Computed values

## C solute at the CSL-matched Cu(111)‖W(110) interface, one solute atom per 1.11 nm², matched at 10:8 surface cells, rotated by 5.3°, W strained by -0.3% and -2.3%
PBEsol results
remark: not checked against measurements; an idealized interface, with no sites tried inside the W
segregation energy from an interstitial site in bulk Cu (negative if bound) (most stable site): -1.86 eV